Calculated properties

Within r²SCAN+rVV10, substitutional Co on the Mo site with an adjacent H adatom in freestanding single-layer 2H-MoS₂ (remark: not checked against measurements) is found to have an Eb (energy released on pairing) for neutral defects of 2.13 eV.